r²SCAN+rVV10 gives CaPtBi2 (P4/nmm) a real part of the dielectric constant at a wavelength of 633 nm of -14 and an imaginary dielectric function ε_2(633 nm) of 11. r²SCAN predicts that ordered AuIn0.5Al1.5 (P-4m2) has a real part of the dielectric constant at a wavelength of 633 nm of -3.2 and an imaginary dielectric function ε_2(633 nm) of 5.4.